Simulation summary

DFT-PBEsol run on PrSn2 (space group Cmmm), (100) surface, 4.5 Å film finished: density of states within about 0.2 eV of the Fermi energy = 2.646 states/eV per atom, spin polarization around the Fermi energy = 83.57 %, maximum local spin moment = 2.455 μB
HISS run on SnHfSc (space group P4/nmm, no. 129), (1 0 0) surface plane, 10.5 Å film finished: density of states within about 0.2 eV of the Fermi energy = 0.829 states/eV per atom
DFT-r2SCAN run on ordered In₀.₆Ga₀.₄As₀.₃P₀.₅Sb₀.₂ (space group Cm, no. 8) finished: ρ = 5.074 g/cm^3, mean distance to the closest neighbouring atom = 2.503 Å, unit cell dimension a = 34.52 Å, lattice constant b = 4.188 Å, cell length c = 7.222 Å, interaxial angle β in the conventional cell = 94.13 deg
DFT-r2SCAN run on Mg₄Ra₄Sb₃PH₄ (space group P3m1, no. 156) finished: ΔH_mix relative to RaMgPH (P3m1) and RaMgSbH (P3m1) = 5.419 meV/atom
DFT-PBEsol run on Ag₆AsPO₈ (space group R3, no. 146) finished: strong-absorption edge at α = 10 × 10⁴ cm⁻¹ = 2.536 eV, reflectivity at 589 nm = 17.65 %, refractive index at a wavelength of 589 nm = 2.404, optical extinction coefficient at a wavelength of 589 nm = 0.300, refractive index at a wavelength of 193 nm = 1.873, optical extinction coefficient at a wavelength of 193 nm = 1.111
DFT-PBEsol run on ordered Cd₀.₂Hg₀.₈S₀.₂Se₀.₈ (space group Imm2, no. 44), (0 1 0) surface plane, 6.5 Å film finished: E_vac − E_VBM = 5.27 eV
DFT-r2SCAN run on GaZn₂Y₃ (space group P4/mmm, no. 123), (1 1 0) surface plane, 5.0 Å film finished: mean distance to the closest neighbouring atom = 2.959 Å, film thickness measured between the outermost atomic centers = 2.766 Å, minimum atomic pair distance r_min = 2.920 Å
DFT-r2SCAN run on YCa₈ (space group I4/mmm, no. 139), (0 0 1) surface plane, 8.2 Å film finished: vacuum work function = 2.70 eV